Formula & Symmetry & System & Method & Remark & Result \\
\hline
corundum (alumina) & - & yttrium-magnesium pair ($\mathrm{Y_{Al}}$–$\mathrm{Mg_{Al}}$), charge 0, spin 1/2, about C1 symmetry, nucleus: O with 2 Al at 1.85 to 1.92 Å, 1 Mg at 2.00 Å and 1 Y at 2.11 Å, 2.22 Å from the atom with the most spin & PBEsol on HSE06 geometries & - & isotropic ¹⁷O hyperfine coupling a -41.3 MHz; axial ¹⁷O hyperfine coupling b (A∥ = a + 2b) -44.0 MHz; quadrupole coupling eQVzz/h of ¹⁷O -4.02 MHz; net spin on the atom (in its Voronoi cell) 0.273 electrons \\
monoclinic hafnium oxide & P2$_1$/c, monoclinic & tungsten-lanthanum pair ($\mathrm{W_{Hf}}$–$\mathrm{La_{Hf}}$), charge -2, spin 3/2, about C1 symmetry, nucleus: O with 1 Hf at 2.02 Å, 1 W at 2.03 Å and 1 La at 2.24 Å, 2.03 Å from the atom with the most spin & r2SCAN on HSE06 geometries & in a test radical the isotropic part was over 25% off the all-electron value & isotropic ¹⁷O hyperfine coupling a -1.99 MHz; axial ¹⁷O hyperfine coupling b (A∥ = a + 2b) 1.61 MHz \\
ordered Hf$_{0.5}$Zr$_{0.5}$O$_2$ & Pc, monoclinic & lanthanum-gallium pair ($\mathrm{La_{Zr}}$–$\mathrm{Ga_{Hf}}$), polar orthorhombic phase, Hf and Zr in alternate (001) planes, charge -1, spin 1/2, about C1 symmetry, nucleus: O with 2 Zr at 2.04 to 2.17 Å and 1 Hf at 2.13 Å, 2.58 Å from the atom with the most spin & PBEsol on HSE06 geometries & this charge is never the stable one & isotropic ¹⁷O hyperfine coupling a -5.59 MHz; axial ¹⁷O hyperfine coupling b (A∥ = a + 2b) -10.0 MHz; quadrupole coupling eQVzz/h of ¹⁷O 0.60 MHz; net spin on the atom (in its Voronoi cell) 0.064 electrons \\
monoclinic ZrO2 & P21/c & Ge on Zr's site next to Ge on Zr's site, charge +1, spin 1/2, about Ci symmetry, nucleus: O with 1 Ge at 1.85 Å and 2 Zr at 2.26 to 2.73 Å, with the most spin, mean of 2 alike & HSE06 hybrid DFT & - & isotropic ¹⁷O hyperfine coupling a -92.7 MHz; axial ¹⁷O hyperfine coupling b (A∥ = a + 2b) -78.5 MHz; quadrupole coupling eQVzz/h of ¹⁷O 7.36 MHz; field-gradient asymmetry η 0.41; net spin on the atom (in its Voronoi cell) 0.487 electrons; net s spin on the atom (in its PAW sphere) 0.014 electrons \\
monoclinic gallium oxide & - & hydrogen-beryllium pair ($\mathrm{H_{i}}$–$\mathrm{Be_{Ga}}$), charge +1, spin 1/2, on the Ga site with 4 O at a mean 1.84 Å, about C1 symmetry, nucleus: O with 3 Ga at 1.87 to 1.99 Å, 2.41 Å from the atom with the most spin & DD-PBE0 on HSE06 geometries & - & isotropic ¹⁷O hyperfine coupling a -50.2 MHz; axial ¹⁷O hyperfine coupling b (A∥ = a + 2b) -36.6 MHz; quadrupole coupling eQVzz/h of ¹⁷O 1.59 MHz; net spin on the atom (in its Voronoi cell) 0.214 electrons \\
α-quartz SiO2 & P3221 & Sn on Si's site next to interstitial Na, charge 0, spin 1/2, about C1 symmetry, nucleus: O with 1 Si at 1.59 Å and 1 Sn at 1.99 Å, 1.99 Å from the atom with the most spin & HSE06 hybrid DFT & - & isotropic ¹⁷O hyperfine coupling a -99.0 MHz; axial ¹⁷O hyperfine coupling b (A∥ = a + 2b) -27.7 MHz; quadrupole coupling eQVzz/h of ¹⁷O 4.08 MHz; field-gradient asymmetry η 0.84; net spin on the atom (in its Voronoi cell) 0.165 electrons; net s spin on the atom (in its PAW sphere) 0.012 electrons \\